| Formula | Symmetry | System | Functional | Remark | Equilibrium activation energy Q for diffusion via Ta vacancies in the Ta-rich limit, measured from its lowest-energy site [eV] | Equilibrium activation energy Q for diffusion via Ta vacancies in the N-rich limit, measured from its lowest-energy site [eV] |
|---|---|---|---|---|---|---|
| tantalum nitride | P-62m | Mg in solid solution, element-rich limits at μ_i = μ_i(pure element) or where a vacancy formation energy reaches zero, other compounds neglected | r2SCAN meta-GGA | this method missed its lab check; may not be converged with the cell's size; this route is in doubt | 7.22 | 4.52 |